Simulation summary

MgMnScO4 in Imma was studied in r2SCAN+U, where its formation energy equals -2.95 eV/atom.
Within DFT-r2SCAN, the (001) surface plane of orthorhombic Cd1 Cu2 Se2 Si1 Te2 in Fmm2 is found to have a surface energy of 0.30 J/m2.
monoclinic iron(IV) fluoride in P21/c was studied in DFT-r2SCAN, where its density equals 3.51 g/cm³, its energy above competing phases equals -56 meV/atom and its cohesive energy equals 3.83 eV/atom.
Within DFT-r2SCAN, CuV6O15 in Fmm2 is found to have a density of 3.53 g/cm³, an energy above competing phases of 26 meV/atom, a cohesive energy of 5.74 eV/atom and a states at Fermi level of 0.13 per eV per atom.
The (0001) surface plane of rhombohedral caesium iodate in R3m was studied in DFT-r2SCAN (remark: may be polar), where its surface energy equals 0.42 J/m2.
triclinic As2 Cs4 Mn1 S8 in P-1 was studied in DFT-HSE06, where its largest atomic moment equals 4.48 μB, its magnetisation equals 0.00 T and its lead of parallel spins over the best other order equals -4 meV per magnetic atom.
The (11-1) surface plane of monoclinic Cd1 Cs2 I6 Sr1 in P21/c was studied in r2SCAN+rVV10, where its surface energy equals 0.26 J/m2.
Within DFT-r2SCAN, orthorhombic Cr1 Hf3 N5 in Cmcm is found to have a largest atomic moment of 2.38 μB, a magnetisation of 0.00 T and a lead of parallel spins over the best other order of -87 meV per magnetic atom.
The (0001) surface plane of rhombohedral S1 Sb4 Te2 in R-3m was studied in r2SCAN+rVV10, where its surface energy equals 0.18 J/m2.
Within DFT-PBEsol, the (100) surface of YFe2Al2C in P4/mmm (no spin) is found to have a surface energy of 1.97 J/m2.
tetragonal Mn1 N5 Zr3 in P4/m was studied in DFT-r2SCAN, where its net magnetic moment equals 0.00 μB/atom.
Within DFT-r2SCAN, the (111) surface plane of cubic H8 Hf3 Nb1 in Pm-3m is found to have a surface energy of 1.31 J/m2.
delta-tantalum(III) nitride in Fm-3m was studied in DFT-r2SCAN, where its formation energy equals -0.96 eV/atom. In experiments on TaN (hexagonal), the formation enthalpy is -251 kJ/mol (298 K).
monoclinic Se6 Ta1 V2 Zr1 in C2/m was studied in r2SCAN+rVV10, where its largest atomic moment equals 1.90 μB, its magnetisation equals 0.00 T, its size of the spin polarisation at Fermi level equals 0.00 % and its lead of parallel spins over the best other order equals -40 meV per magnetic atom.
cubic lithium nitridoferrate(III) in Ia-3 was studied in DFT-r2SCAN, where its density equals 3.23 g/cm³, its energy above competing phases equals -82 meV/atom and its cohesive energy equals 3.73 eV/atom.
Ba2Sr3O5 in C2/m was studied in DFT-r2SCAN, where its formation energy equals -2.87 eV/atom.
Al2Ge2O7 in P2/m was studied in DFT-r2SCAN, where its energy above competing phases equals 17 meV/atom.
ZnGa2As2 in Pm was studied in r2SCAN+rVV10, where its density equals 5.56 g/cm³, its energy above competing phases equals 82 meV/atom, its cohesive energy equals 3.04 eV/atom and its states at Fermi level equals 0.09 per eV per atom.
Within r2SCAN+U, triclinic O5 Si2 Ti1 in P1 is found to have a formation energy of -2.98 eV/atom.
monoclinic Ca1 In8 Na10 S20 Ti1 in P2 was studied in DFT-HSE06, where its net magnetic moment equals 0.00 μB/atom.
Within DFT-r2SCAN, the (0001) surface plane of hexagonal Al5 Mo1 in P6322 is found to have a surface energy of 1.68 J/m2.
Within DFT-r2SCAN, the (20-1) surface plane of monoclinic Ca1 Co1 N2 Sr1 in C2/m is found to have an ionization energy of 1.41 eV.
Within DFT-HSE06, enargite-type copper(I) tetrathiophosphate is found to have a theoretical band gap of 2.25 eV.
Within DFT-r2SCAN, monoclinic Ag2 Mo1 Pd1 in P2/m is found to have a formation energy of -0.03 eV/atom.